First-principles data

We ran r²SCAN ΔSCF on a hydroxyl's O at interstitial H (charge -1; with two electrons trapped on metals) in amorphous ternary oxide containing indium and gallium in a mole ratio of 1 to 5 (remark: a learned potential made the glass; some sites include a lasting rearrangement of the glass; most sites are probably less stable than at charge +1) and found that its scatter (1σ) of the core-level O 1s binding-energy shift (over 8 sites) is 0.39 eV.
We ran HSE06 ΔSCF on r²SCAN geometries on a hydroxyl's O at interstitial H (charge +1) in amorphous ternary oxide containing indium and gallium in a mole ratio of 1 to 2 (remark: a learned potential made the glass; some sites include a lasting rearrangement of the glass) and found that its scatter (1σ) of the core-level O 1s binding-energy shift (over 8 sites) is 0.33 eV.
We ran r²SCAN ΔSCF on a hydroxyl's O at an O vacancy holding two H (charge +2) in amorphous indium gallium zinc oxide with an atomic ratio of In:Ga:Zn = 1:3:6 (remark: a learned potential made the glass; some sites aren't minima in HSE06; some sites include a lasting rearrangement of the glass) and found that its scatter (1σ) of the core-level O 1s binding-energy shift (over 4 sites) is 0.39 eV.
We ran r²SCAN ΔSCF on a hydroxyl's O at an O vacancy holding two H (charge +2) in amorphous Ga₂O₃ (a-Ga₂O₃) (remark: a learned potential made the glass) and found that its scatter (1σ) of the core-level O 1s binding-energy shift (over 4 sites) is 0.23 eV.
When the O atom (of those within 4 Å) whose 1s level changes most at an O vacancy holding one H (charge -1; with two electrons trapped on metals) in amorphous ternary oxide containing indium and zinc in a mole ratio of 1 to 1 is calculated with r²SCAN ΔSCF (remark: not checked against measurements; a learned potential made the glass; most sites may ionize in a larger cell; some sites aren't minima in HSE06; most sites are probably less stable than at charge +1), the scatter (1σ) of the core-level O 1s binding-energy shift (over 5 sites) is 0.67 eV.
We ran r²SCAN ΔSCF on the O atom (of those within 4 Å) whose 1s level changes most at an O vacancy holding one H (charge -1; with two electrons trapped on metals) in amorphous indium gallium zinc oxide with an atomic ratio of In:Ga:Zn = 2:3:1 (remark: not checked against measurements; a learned potential made the glass; most sites may ionize in a larger cell; some sites include a lasting rearrangement of the glass; most sites are probably less stable than at charge +1) and found that its scatter (1σ) of the core-level O 1s binding-energy shift (over 6 sites) is 0.51 eV.
When the O atom (of those within 4 Å) whose 1s level changes most at an O vacancy (charge +2) in amorphous ternary oxide containing indium and zinc in a mole ratio of 1 to 3 is calculated with HSE06 ΔSCF on r²SCAN geometries (remark: not checked against measurements; a learned potential made the glass; some sites include a lasting rearrangement of the glass), the scatter (1σ) of the core-level O 1s binding-energy shift (over 16 sites) is 0.41 eV.
We ran r²SCAN ΔSCF on a hydroxyl's O at an O vacancy holding two H (charge +2) in amorphous indium gallium zinc oxide with an atomic ratio of In:Ga:Zn = 10:1:1 (remark: a learned potential made the glass) and found that its scatter (1σ) of the core-level O 1s binding-energy shift (over 4 sites) is 0.26 eV.
We ran LAK ΔSCF on r²SCAN geometries on the O atom (of those within 4 Å) whose 1s level changes most at an O vacancy holding one H (charge -1; with two electrons trapped on metals) in amorphous indium gallium zinc oxide with an atomic ratio of In:Ga:Zn = 5:1:6 (remark: not checked against measurements; a learned potential made the glass; most sites may ionize in a larger cell; some sites aren't minima in HSE06; some sites include a lasting rearrangement of the glass; most sites are probably less stable than at charge +1) and found that its scatter (1σ) of the core-level O 1s binding-energy shift (over 12 sites) is 0.48 eV.
When the O atom (of those within 4 Å) whose 1s level changes most at an O vacancy holding one H (charge +1) in amorphous Ga-Zn oxide (Ga:Zn = 5:1) is calculated with LAK ΔSCF on r²SCAN geometries (remark: not checked against measurements; a learned potential made the glass; some sites include a lasting rearrangement of the glass), the scatter (1σ) of the core-level O 1s binding-energy shift (over 6 sites) is 0.68 eV.
When a hydroxyl's O at interstitial H (charge -1; with two electrons trapped on metals) in low-density amorphous InGaZnO₄ (4.75 g/cm³) is calculated with HSE06 ΔSCF on r²SCAN geometries (remark: a learned potential made the glass; some sites may ionize in a larger cell; some sites include a lasting rearrangement of the glass; most sites are probably less stable than at charge +1), the scatter (1σ) of the core-level O 1s binding-energy shift (over 32 sites) is 0.55 eV.
We ran HSE06 ΔSCF on r²SCAN geometries on the O atom (of those within 4 Å) whose 1s level changes most at interstitial H (charge -1) in amorphous indium gallium zinc oxide with an atomic ratio of In:Ga:Zn = 1:2:1 (remark: not checked against measurements; a learned potential made the glass; most sites include a lasting rearrangement of the glass; most sites probably have a lower form) and found that its scatter (1σ) of the core-level O 1s binding-energy shift (over 15 sites) is 0.41 eV.